pristine W(110), surface W atom (bonded to 10 W, and to Hf of the adsorbate; level with the adsorbate-free surface's top heavy atom; one of 2 alike) beside intact adsorbed HfCp(NMe2)3, coverage 0.88 per nm² by PBEsol ΔSCF on r²SCAN+rVV10 geometries (remark: its lab check passed, but had no case like this; partly dissociated, with a bond stretched by over 18%) => W 4f7/2 core-level binding energy (CLBE, Fermi-level reference, aligned to one measured peak) 30.93 eV, W 4f7/2 chemical shift referenced to the substrate's own W 4f7/2 line -0.46 eV